Computed values

## diamond cubic Si, O interstitial paired with a substitutional S impurity, q = 0, point group Cs
RPBE at r2SCAN's lattice results
O–Si separation averaged over 2 neighbours of the defect's oxygen atom (64-site supercell, single-k-point sampling): 1.688 Å
S–Si separation averaged over 2 neighbours of the defect's sulfur atom (64-site supercell, single-k-point sampling): 2.236 Å